Simulation summary

compound & space group & case & functional & result \\
\hline
Fe$_3$Co$_4$Ni$_5$ & P$\bar{4}$m2 & neutral Co on the Ni site (site 3 of 3), supercell of 48 atoms & DFT-PBEsol & density of states N(E) averaged over approximately E$_F$ ± 0.4 eV 0.934 states/eV per atom; spin polarization near the Fermi level -38.56 %; net spin magnetisation per cell 70.17 Bohr magnetons; largest on-site spin moment 2.714 Bohr magnetons \\
Ba$_3$Cu$_2$Si$_4$ (001) & C2/m & 8.7 Å thin film & DFT-HSE06 & work function Φ 3.03 eV \\
TiNiGe & P$\bar{6}$2m & - & DFT (LDA) & density of states N(E) averaged over approximately E$_F$ ± 0.4 eV 0.734 states/eV per atom \\
Zr4NiGa & I422 & - & DFT-r2SCAN & density of states N(E) averaged over approximately E$_F$ ± 0.4 eV 1.068 states/eV per atom \\